We ran PBEsol on a lone Ru ad-atom on V(110) and found that its nearest-neighbor V distance at the lowest-energy site is 2.23 Å, its adatom height at the lowest-energy site, relative to the outermost atom of the clean surface is 1.63 Å, its Bader charge at the preferred adsorption site is -0.84 e and its magnitude of the adatom's Hirshfeld magnetic moment (spin only) at the lowest-energy site is 0.00 μ_B.